When Mn4Pt5Ga (Amm2) is calculated with DFT (PBE), the mass density is 14.25 g cm⁻³, the energy relative to the most stable decomposition products is 128 meV per atom, the cohesive energy Ec is 4.97 eV/atom and the N(EF) is 0.47 per eV per atom.

We ran DFT (PBE) on ZnIn2S4 (Cmc21) and found that its mass density is 4.26 g cm⁻³, its energy relative to the most stable decomposition products is 110 meV per atom and its cohesive energy Ec is 3.10 eV/atom. Measurements on ZnIn2S4 ((III)a layered polytype, R3m) find a density of 4.38 g/cm³.

When AlInO6Te (P312, trigonal) is calculated with r2SCAN meta-GGA, the mass density is 6.10 g cm⁻³ and the cohesive energy Ec is 4.78 eV/atom.

When Al2Ni5Zn3 (P4/mmm, tetragonal) is calculated with r2SCAN meta-GGA, the mass density is 7.76 g cm⁻³, the energy relative to the most stable decomposition products is 3 meV per atom, the cohesive energy Ec is 3.91 eV/atom and the N(EF) is 0.47 per eV per atom.

We ran r2SCAN meta-GGA on SrZn2 (P6/mmm) and found that its mass density is 4.84 g cm⁻³, its energy relative to the most stable decomposition products is -15 meV per atom, its cohesive energy Ec is 1.83 eV/atom and its N(EF) is 0.70 per eV per atom.

We ran DFT (PBEsol) on H7Mg2Mn (Imm2, orthorhombic) and found that its mass density is 2.59 g cm⁻³.

We ran r2SCAN meta-GGA on CuScW2O8 (P-1) and found that its mass density is 7.02 g cm⁻³, its energy relative to the most stable decomposition products is 28 meV per atom and its cohesive energy Ec is 6.27 eV/atom.

We ran r2SCAN meta-GGA on Dy4Ge4InNi2 (C2/m, monoclinic) and found that its mass density is 9.02 g cm⁻³, its energy relative to the most stable decomposition products is -26 meV per atom and its N(EF) is 0.29 per eV per atom.